Computed values

crystal	symmetry	case	method	remark	result
ScBi3Se4Te2	Cm	-	rVV10	-	ω_max(Γ) of the simulation cell 209.5 1/cm
Ti3AlC	Pm-3m	+0.75% uniaxial strain along [110]	GGA-PBEsol	without LO-TO splitting	highest phonon wavenumber at q = 0 (without LO–TO splitting) 711 1/cm